Si [Ia-3] | DFT (PBEsol) | incompressibility: 92 GPa [measured: bulk modulus 117 GPa (Si-III (bc8), pressure derivative fixed at 5, compression)]
TaScGeO [P$\bar{6}$m2, no. 187] | MACE-MPA-0 (machine-learned potential) | incompressibility: 152 GPa
Janus SnSSe | r2SCAN+D3(BJ) | incompressibility: 34 GPa
TaReAs$_{3}$ [Cm, no. 8] | SevenNet-l3i5 (machine-learned potential) | incompressibility: 114 GPa